[r2SCAN shifted to the HSE06 gap] tetragonal ordered Mg0.5Cd0.25Zn0.25O (space group I-42m, #121): n(E ⊥ c) at 589 nm = 1.90, refractive index nc at 589 nm = 1.89
[r2SCAN shifted to the HSE06 gap with spin–orbit coupling] PbAl2S4 (space group Cccm): refractive index along the a axis at 589 nm = 2.54, refractive index along the b axis at 589 nm = 2.72, refractive index nc at 589 nm = 2.68
[r2SCAN shifted to the HSE06 gap with spin–orbit coupling] rhombohedral La3BiS6 (space group R-3, #148): n(E ⊥ c) at 589 nm = 2.83, refractive index nc at 589 nm = 2.74
[r2SCAN+rVV10 shifted to the HSE06 gap] FrRb3Na2Bi2 (space group P3m1): n(E ⊥ c) at 589 nm = 2.91, refractive index nc at 589 nm = 3.10
[r2SCAN+rVV10 shifted to the HSE06 gap] monoclinic Hg3NpSe2Cl6 (space group C2/m, #12): n(589 nm) nearly ⊥ ab = 2.06, refractive index along the b axis at 589 nm = 2.25, n(589 nm) at 3° from the a axis = 2.42
[r2SCAN+rVV10 shifted to the HSE06 gap] triclinic C2H2AgN3 (space group P-1, #2): n(589 nm) at 42° from the a axis = 1.64, refractive index at 589 nm at 45° to the c axis = 1.91, refractive index at 589 nm for light polarized in a second direction, also 45° from c = 1.92
[r2SCAN+rVV10 shifted to the HSE06 gap] Rb3Ac3PaSe8 (space group R-3m): n(E ⊥ c) at 589 nm = 2.20, refractive index nc at 589 nm = 2.06
[r2SCAN+rVV10 shifted to the HSE06 gap] FrAuPo2 (space group P4/mbm): n(E ⊥ c) at 589 nm = 4.81, refractive index nc at 589 nm = 2.33
[r2SCAN+rVV10 shifted to the HSE06 gap] monoclinic C8H14O6 (space group P2_1, #4): refractive index along the a axis at 589 nm = 1.53, refractive index along the b axis at 589 nm = 1.55, n(589 nm, E ⊥ ab) = 1.61
[r2SCAN shifted to the HSE06 gap] rhombohedral CsAsP2O8 (space group R-3, #148): n(E ⊥ c) at 589 nm = 1.64, refractive index nc at 589 nm = 1.68
[r2SCAN shifted to the HSE06 gap] BaTiO3 (space group C2221): refractive index along the a axis at 589 nm = 2.22, refractive index along the b axis at 589 nm = 2.26, refractive index nc at 589 nm = 2.30; vs measured: BaTiO3 (P4mm): refractive index = 2.44 (at 546 nm, in the basal plane), refractive index = 2.37 (at 600 nm, along c, 298 K)
[r2SCAN shifted to the HSE06 gap] monoclinic Ba2CaPuO6 (space group C2/m, #12): n(589 nm) at 3° from the a axis = 2.04, refractive index along the b axis at 589 nm = 2.07, n(589 nm) nearly ⊥ ab = 2.08
[r2SCAN shifted to the HSE06 gap] trigonal HoTmO2(CN2) (space group P3m1, #156): n(E ⊥ c) at 589 nm = 1.85, refractive index nc at 589 nm = 2.22
[r2SCAN+rVV10 shifted to the HSE06 gap] monoclinic Na2CrSbTe4 (space group P2/m, #10): n(589 nm) nearly ⊥ ab = 3.71, n(589 nm) at 4° from the a axis = 5.17, refractive index along the b axis at 589 nm = 5.10
[r2SCAN+rVV10 shifted to the HSE06 gap] orthorhombic ordered Rb2AgSb0.5As0.5 (space group Amm2, #38): refractive index along the a axis at 589 nm = 3.32, refractive index along the b axis at 589 nm = 2.70, refractive index nc at 589 nm = 3.38
[r2SCAN shifted to the HSE06 gap] orthorhombic TbErAg2Se4 (space group Cmm2, #35): refractive index along the a axis at 589 nm = 3.08, refractive index along the b axis at 589 nm = 3.08, refractive index nc at 589 nm = 3.04
[r2SCAN+U shifted to the HSE06 gap] monoclinic MgMn2O4 (space group P2_1, #4): n(589 nm) at 30° from the a axis = 2.31, refractive index along the b axis at 589 nm = 2.33, refractive index at 589 nm at 17° to the c axis = 2.47
[r2SCAN shifted to the HSE06 gap] monoclinic KAlP4O12 (space group C2/m, #12): n(589 nm) at 36° from the a axis = 1.51, refractive index along the b axis at 589 nm = 1.52, refractive index at 589 nm at 25° to the c axis = 1.53
[r2SCAN shifted to the HSE06 gap with spin–orbit coupling] trigonal Pb4AtBr7 (space group P3m1, #156): n(E ⊥ c) at 589 nm = 2.74, refractive index nc at 589 nm = 2.49
[r2SCAN shifted to the HSE06 gap] monoclinic Mg2BN2Br (space group C2/c, #15): refractive index at 589 nm at 3° to the c axis = 1.80, refractive index along the b axis at 589 nm = 1.86, n(589 nm) nearly ⊥ bc = 2.03
[r2SCAN+U shifted to the HSE06 gap] Mg4Mo3O12 (space group Pnma): refractive index along the a axis at 589 nm = 2.15, refractive index along the b axis at 589 nm = 2.03, refractive index nc at 589 nm = 2.14
[r2SCAN shifted to the HSE06 gap] monoclinic Na4CeO4 (space group C2/m, #12): refractive index at 589 nm at 28° to the c axis = 1.75, refractive index along the b axis at 589 nm = 1.83, n(589 nm) at 60° from the a axis = 1.91
[r2SCAN shifted to the HSE06 gap] BiRuO4 (space group P21/c): refractive index along the b axis at 589 nm = 3.75, n(589 nm) at 11° from the a axis = 3.28, refractive index at 589 nm at 23° to the c axis = 4.01
[r2SCAN+rVV10 shifted to the HSE06 gap] orthorhombic Ba5SiBi2 (space group Pnma, #62): refractive index along the a axis at 589 nm = 3.73, refractive index along the b axis at 589 nm = 3.10, refractive index nc at 589 nm = 3.14
[r2SCAN shifted to the HSE06 gap with spin–orbit coupling] K2BiAlTe4 (space group I-42m): n(E ⊥ c) at 589 nm = 2.53, refractive index nc at 589 nm = 3.97
[r2SCAN shifted to the HSE06 gap] hexagonal Cu4(NH3)(CN2)2 (space group P6_3mc, #186): n(E ⊥ c) at 589 nm = 2.36, refractive index nc at 589 nm = 2.56
[r2SCAN+rVV10 shifted to the HSE06 gap] trigonal ordered K0.5Na0.5PbAs (space group P3m1, #156): n(E ⊥ c) at 589 nm = 4.68, refractive index nc at 589 nm = 3.52
[r2SCAN shifted to the HSE06 gap] triclinic Li6Ru2O7 (space group P-1, #2): refractive index at 589 nm in a direction 3° from the b axis = 0.41, n(589 nm) nearly ⊥ bc = 0.74, refractive index at 589 nm at 5° to the c axis = 2.14
[r2SCAN shifted to the HSE06 gap] rhombohedral Na3Dy3PaS8 (space group R-3m, #166): n(E ⊥ c) at 589 nm = 2.23, refractive index nc at 589 nm = 2.11
[r2SCAN shifted to the HSE06 gap] orthorhombic RbY(SeO3)2 (space group Pnma, #62): refractive index along the a axis at 589 nm = 1.71, refractive index along the b axis at 589 nm = 1.82, refractive index nc at 589 nm = 1.78
[r2SCAN+U shifted to the HSE06 gap] trigonal NaAc3Co2O9 (space group P321, #150): n(E ⊥ c) at 589 nm = 2.72, refractive index nc at 589 nm = 2.69
[r2SCAN+rVV10 shifted to the HSE06 gap] rhombohedral MgGa2Se4 (space group R-3m, #166): n(E ⊥ c) at 589 nm = 2.67, refractive index nc at 589 nm = 2.85